{"formula": "trigonal IrSiTe3", "sg": "P-31m, #162", "xc": "r²SCAN+rVV10", "bulk modulus B [GPa]": 35}
{"formula": "hexagonal Hf5In3", "sg": "P6_3/mcm, #193", "xc": "r2SCAN", "shear modulus μ [GPa]": 52, "elastic modulus (E) [GPa]": 134}